Simulation summary

When $\mathrm{v_{Y}}$[0] in yttrium ruthenium rhodium carbide (YRuRh$_{2}$C) (P4/mmm) (30-atom supercell) is calculated with PBEsol (remark: doubtful: the average over energy may be far from the value at the Fermi level itself, and can even change the other way), the N(E) within ~0.4 eV of E$_{F}$ is 0.679 states/eV per atom.